formula & symmetry & system & theory & remark & electron effective mass [electron masses] \\
\hline
C₄H₇I₂NTe₂ & Cc, No. 9 & uniaxial strain ∥ [001]: +3.6% & PBEsol & doubtful & 2.00 \\
Sr2SiGeH12 & R-3m & - & GLLB-SC & - & 0.35 \\
AlCa₂NbO₆ & Fm3̄m, No. 225 & - & revTPSS & - & 0.83 \\
Ge₆Se₈Sn & R3̄, No. 148 & - & BEEF-vdW & - & 0.77 \\
FScSe & C2/m, No. 12 & - & PBEsol & - & 0.89 \\
MnS & R-3m & on the lattice of MnSe & LDA & doubtful & 1.56 \\
ordered Hf₀.₅Zr₀.₅Si₂C₃ & Cm, No. 8 & - & r2SCAN & - & 0.33 \\
Cl₂FSn & I4/mmm, No. 139 & under 4 GPa & PBEsol+D3(BJ) & doubtful: the gap is so narrow that the bands may be inverted & 0.20 \\